* H-Si(110) surface with each top Si atom singly terminated, etch step (*Si)(*SiH)SiF2 + HF(g) + H2O(g) → (*SiH)SiF3 + *SiH + H2O(g) (HF breaking the Si-Si back bond, with H2O as the proton's relay; once the site has reacted with 1 HF), 1.25 nm² surface cell: transition-state theory on rev-vdW-DF2//r2SCAN+rVV10 (remark: r2SCAN+rVV10 missed its lab check on barriers) log₁₀ of the surface reaction rate constant k (s⁻¹) from the adsorbed state at 25 °C -2.7, log₁₀ of the surface reaction rate constant k (s⁻¹) from the adsorbed state at 250 °C 2.8, log₁₀ of the surface reaction rate constant k (s⁻¹) from the adsorbed state at 600 °C 5.6
* low-quartz SiO₂ (0001) surface covered with geminal silanols at 9.7 OH groups per nm², etch step (*O)2Si(OH)2 + H2O(g) + H2O(g) → (*O)Si(OH)3 + *OH + H2O(g) (H2O breaking the Si-O back bond, with a second H2O as the proton's relay), 1.44 nm² surface cell: transition-state theory on HSE06-D3(BJ)//r2SCAN+rVV10 with a ωB97M-V cluster correction (remark: r2SCAN+rVV10 missed its lab check on barriers) log₁₀ of the surface reaction rate constant k (s⁻¹) from the adsorbed state at 25 °C -22.6, log₁₀ of the surface reaction rate constant k (s⁻¹) from the adsorbed state at 250 °C -7.9, log₁₀ of the surface reaction rate constant k (s⁻¹) from the adsorbed state at 600 °C -0.1
* Ge-terminated Si(001)-(2×1), clean apart from the reaction site, with Ge as the top atomic layer, reaction PHC(CH3)3* → PC(CH3)3* + H* (decomposition of an adsorbed fragment; the group's H moves to a surface Ge atom that is three or more bonds from its site, and its P atom bonds to a surface Ge atom that is two bonds from its site) at the two atoms of one dimer (Ge-PHC(CH3)3 and Ge-H), 2.36 nm² surface cell: transition-state theory on rev-vdW-DF2//r2SCAN+rVV10 (remark: r2SCAN+rVV10 missed its lab check on barriers) log k (base 10, s⁻¹), 400 °C 3.7, log k (base 10, s⁻¹), 600 °C 5.8, log k (base 10, s⁻¹), 800 °C 7.1, log k (base 10, s⁻¹), 1000 °C 8.0